Simulation summary

Q: What does DFT-r2SCAN give for monoclinic CsAlSe₃ (cesium aluminum selenide) in #9 (+1.6% biaxial strain in the (001) plane) (remark: without LO-TO splitting)?
A: The highest zone-center phonon is 404 cm-1.

Q: What does DFT-HSE06 give for orthorhombic ordered Mg₀.₂Cd₀.₄Hg₀.₄Te in #44 (remark: without LO-TO splitting)?
A: The highest zone-center phonon is 265 cm-1.